Computed values

According to ωB97X-D3(BJ), the gas-phase reaction MoOCl4 + C6H5OH → Mo(OC6H5)(OH)Cl4 (second reactant: a molecular model of a phenolic hydroxyl; surface modeled: an oxidised carbon mask, or a resist) has a zero-point energy difference (products minus reactants) of 1.9 kJ mol⁻¹.